DFT results

Calculations on a Cl atom occupying a S lattice site (ClS) (site 2 of 4) in monoclinic SrB2S4 in Cc, #9 (1/24 substitution) with r2SCAN yield a substitution energy E_sub of 1.42 eV. With MACE-MPA-0 (machine-learned potential), we obtain for Ga substituting for Si (site 4 of 4) in Si7C2Ge5 in C2 (1 in 21) a substitution energy E_sub of 0.00 eV. With PBEsol, we obtain for a Mg atom occupying a Co lattice site (MgCo) in orthorhombic cobalt(III) phosphate (CoPO4) in Pnma, #62 (1/8 substitution) (remark: not the ground state) a substitution energy E_sub of -4.29 eV. With LDA, we obtain for a Ti atom occupying an In lattice site (TiIn) in φ-AgIn2 (1/16 substitution) (remark: doubtful: it includes the strain energy of another functional's geometry) a substitution energy E_sub of 0.75 eV.